DFT results

| Formula | Symmetry | Theory | Result |
|---|---|---|---|
| monoclinic rubidium gallium plutonium chloride Rb₂GaPuCl₆ | P2₁/c | r2SCAN+U | mean Bader basin volume (Rb) 29.3 Å³; mean Bader basin volume (Ga) 23.8 Å³; mean Bader basin volume (Pu) 20.4 Å³; mean Bader basin volume (Cl) 36.3 Å³ |
| rhombohedral BiSb₂Te₄ | R3̄m | r2SCAN+rVV10 | permittivity at 633 nm (ε1) -25; permittivity at 633 nm (ε2) 43 |